Compound; Symmetry; Theory; Mean distance from Sc to its 12 nearest neighbours [Å]
Mg6ZrSc7; Amm2, no. 38; DFT (r2SCAN); 3.233